Simulation summary

monoclinic Rb2SrThS4 in #10, antisite Sr on the Th sublattice by r2SCAN+rVV10 with HSE06 band edges (remark: further charges may be stable) -> ε(2-/-) − Ev 1.27 eV, Ec − ε(2-/-) 1.94 eV
ScRhSi in Pnma, (101) surface, ending in Sc2Si over Rh by r²SCAN -> scalar surface stress ½ Tr f (positive if tensile) 0.4 N/m